First-principles data

BaRuZnH<sub>6</sub> [P312] was studied in r²SCAN shifted to the HSE06 gap, where its refractive index at 589 nm (across c) equals 2.40 and its refractive index at 589 nm (along c) equals 2.28.
Sc<sub>2</sub>Ni<sub>5</sub>GaB<sub>2</sub> [P4/mbm] was studied in r2SCAN, where its volume equals 11.5 Å³ per atom.
BaSrAu [C2/m] was studied in r²SCAN+rVV10, where its energy of formation equals -0.50 eV per atom.
Within r2SCAN, CuGaAl6 [P4/mmm] is found to have an absorption of a small sphere in water (400 to 700 nm) of 4.4 μm²/μm³ and an absorption of a small sphere in water (700 to 1350 nm) of 1.1 μm²/μm³.
RbYHg<sub>2</sub>F<sub>8</sub> [C2/m] was studied in r2SCAN, where its hole mass (along [10−1]) equals 2.7 m_e, its hole mass (along b) equals 17 m_e and its hole mass (at 21° from [101]) equals 18 m_e.
MoHoSr₂O₆ [#14] was studied in r²SCAN+U, where its hole mass (at 16° from the normal to the ab plane) equals 2.9 m_e, its hole mass (along b) equals 6.6 m_e and its hole mass (at 16° from a) equals 8.4 m_e.
Within r2SCAN, Sc4GaN3 [P63/mmc] is found to have a volume of 13.5 Å³ per atom.
V<sub>2</sub>O<sub>3</sub>F<sub>3</sub> [P1] was studied in r²SCAN+U shifted to the HSE06 gap, where its refractive index at 589 nm (at 34° from a) equals 1.98, its refractive index at 589 nm (at 13° from b) equals 2.02 and its refractive index at 589 nm (at 33° from c) equals 2.19.
MgPdPt<sub>2</sub>B [P4/mmm] was studied in r2SCAN, where its electrons per atom (filled shells, Pd 4d) equals 9.4, its band centre from the Fermi level (filled shells, Pd 4d) equals -3.41 eV, its electrons per atom (filled shells, Pt 5d) equals 9.0, its band centre from the Fermi level (filled shells, Pt 5d) equals -4.03 eV, its electrons per atom (filled shells, B 2p) equals 2.6 and its band centre from the Fermi level (filled shells, B 2p) equals -5.68 eV.
Within r²SCAN+rVV10 shifted to the HSE06 gap, AlSeCl7 [P1] is found to have a refractive index at 589 nm (at 27° from b) of 1.94, a refractive index at 589 nm (at 21° from c) of 1.97 and a refractive index at 589 nm (at 20° from a) of 2.00.
Within HSE06, SrCa<sub>5</sub>S<sub>6</sub> [C2/m] is found to have a calculated least direct gap of 4.03 eV and a calculated band gap with spin-orbit coupling of 3.39 eV.
Na<sub>2</sub>Cu<sub>2</sub>MnTe<sub>4</sub> [C2/m] was studied in r2SCAN, where its nearest neighbours (Cu–Te) equals 2.60 Å, its nearest neighbours (Mn–Te) equals 2.80 Å and its nearest neighbours (Na–Te) equals 3.23 Å.